Simulation summary

Mg6Pt8ZnCd in Cmmm by MACE-MPA-0 (machine-learned potential) => cell volume per atom 15.9 A^3/atom